According to HSE06, SrSc$_2$O$_4$ [Cmcm] has a κ$_L$ along the highest-κ$_L$ direction (HSE06, 300 K) of 10.72 W/m·K.
At the isotropic Eliashberg theory in r2SCAN level, RbNiN$_2$ [P4/mmm] (spin-orbit: if heavy) shows an isotropic Eliashberg T$_c$ (r2SCAN, SOC-corrected where applicable) of 0.0 K.
According to HSE06, AlMoO$_3$ [R3c] (temperature: 300) has a relative weight of the four-phonon channel in the scattering of phonons that carry heat, from HSE06-based Boltzmann transport at 300 K of 4.9 % and a κ-weighted median phonon MFP (HSE06, BTE, 300 K) of 49.3 nm.
At the Boltzmann equation in r2SCAN+U level, PtPdNi2Zn2O8 [#17] (temperature: 300, grain: 50) (remark: without scattering by spins) shows a directionally averaged κ$_L$ at 300 K (BTE, r2SCAN+U) of 32.76 W/m·K, a minimum over directions of the lattice thermal conductivity κ$_l$ at 300 K from Boltzmann transport using r2SCAN with a Hubbard U correction of 31.79 W/m·K, a lattice thermal conductivity anisotropy κ$_{max}$/κ$_{min}$ at 300 K (r2SCAN+U, BTE) of 1.07 and a mean phonon thermal conductivity κ$_{ph}$ at 300 K and 50 nm grain size calculated using r2SCAN with a Hubbard U correction of 7.3 W/m·K.
At the r2SCAN, harmonic level, Ba$_3$Sr$_3$Au$_4$Al$_4$O$_{10}$ [R3] (element: Au) shows a r2SCAN rms vibrational amplitude of Au per Cartesian direction at 298 K of 0.142 Å.
At the r2SCANh level, HgZn$_4$Si$_5$As$_{10}$ [P1] shows a calculated electronic band gap of 1.9 eV.
According to r²SCAN, the (100) surface of TaReB [Pmma] has a surface energy per unit area of 3.8 J/m2.
At the r²SCAN level, L10 PdHg shows a calculated density of 14.55 g cm⁻³, an energy above the lowest-energy combination of other phases of -23 meV per atom, a cohesive energy of the solid of 2.50 eV/atom and a N(E$_F$) of 0.25 per eV per atom. Measurements on it find a density of 15.09 g/cm³ (potarite, tetragonal, from X-ray cell).
At the r²SCAN level, Al$_2$O$_3$ [C2/m] shows a calculated density of 2.58 g cm⁻³, an energy above the lowest-energy combination of other phases of 74 meV per atom and a cohesive energy of the solid of 6.38 eV/atom. Experimentally, Al2O3 (R-3c) has a density of 3950 kg/m³ (fiber FP). Experimentally, Al2O3 (phase not stated) has a cohesive energy of 3060 kJ/mol, or 6.343 eV per atom (enthalpy of atomization).
At the r2SCAN with the gap of HSE06, with independent particles level, Pd$_2$ZrS$_4$ [I4$_1$/a] shows a k (film, λ = 248 nm) of 2.10 and a film refractive index at 248 nm of 2.90.
According to r²SCAN, SnIrO$_4$ [Cmmm] has a largest atom-resolved magnetic moment of 0.42 μ_B, a μ$_{0M}$ of 0.00 T and an energy advantage of parallel spin alignment over the best alternative arrangement of -6 meV per magnetic atom.
According to PBEsol, LiSc$_2$Zn$_4$Al [P4/mmm] has a calculated density of 5.06 g cm⁻³ and a N(E$_F$) of 0.32 per eV per atom.
At the the Bethe-Salpeter equation (on r2SCAN's bands) level, NH4Na2Tl3Be2InAlF14 [P1] (gap: G0W0) shows a S$_1$ exciton binding energy (BSE) of 1.152 eV, an E(first bright exciton) − E(S$_1$) of 0.000 meV, an energy of the first non-dark singlet exciton relative to the lowest singlet of 0.000 meV, a total oscillator strength density of the lowest-lying bright exciton of 1.61 per nm³, an oscillator strength of the first bright exciton along its strongest polarization direction of 4.8 per nm³ and an E(S$_1$) − E(T$_1$) of 1589.2 meV.
According to r2SCAN+rVV10, SrLi2SiTe2Se2 [#42] has an E$_{form}$ of -1.2 eV/atom.
At the r2SCANh level, V$_2$SiO$_5$ [Fddd] shows a total magnetic moment per atom of 0.0 μB per atom.
At the HSE06 level, SrLaZrTaO$_4$N$_2$ [Pc] shows a low-frequency dielectric constant of 62.